According to HISS, an O dangling bond (backed by one Si) near the interface of SiO2 on Si(001) (model 4) (3.1 Å into the amorphous SiO2 from interface 2, Fermi level at the VBM of Si, against H2 molecules) (remark: one site in one model; not checked against measurements) has a defect formation energy from the H-passivated site, charge state -1 of 2.46 eV.